At the r2SCAN level, Pt2NiAl intermetallic (P4/mmm) (remark: metallic, and in good metals electrons carry most of the heat) shows a Pugh's ratio B/G of 2.13, a P-wave velocity V_P of 5.05 km s⁻¹, a transverse acoustic velocity of 2.71 km s⁻¹, a mean sound velocity v_m of 3.03 km s⁻¹, a Debye temp. of 378 K and a minimum phonon thermal conductivity of 1.0 W m-1 K-1.